| compound | space group | case | theory | remark | result |
|---|---|---|---|---|---|
| Ge(110) surface | - | 14.3 Å layer with hydrogen surface passivation | PBE | - | electron affinity χ 3.9 eV |
| MoTiS3Te | #156 | - | r²SCAN+rVV10 | doubtful | density of states within about 0.4 eV of the Fermi energy 0.369 states/eV per atom; degree of spin polarisation around EF 41.46 % |
| CaCdC2O6 | #148 | Si_C defect, 1 in every 8 substituted | SevenNet-0 (machine-learned potential) | - | substitution energy E_sub -2.0 eV |
| Zn3SO6 | R3 | - | revPBE | - | calculated widest band gap in the vicinity of the Fermi level 1.714 eV; calculated E_gap (HOMO-LUMO) 1.714 eV |